compound & theory & remark & log10 of the desorption rate constant in s⁻¹ (200 °C) & log10 of the desorption rate constant in s⁻¹ (300 °C) & log10 of the desorption rate constant in s⁻¹ (400 °C) \\
\hline
adsorbed BHF$_2$ on Mo(110) & detailed balance with unit sticking on r²SCAN+rVV10//rev-vdW-DF2 & the same calculation in rev-vdW-DF2 missed its lab check on binding energies & 2.0 & 4.5 & 6.3 \\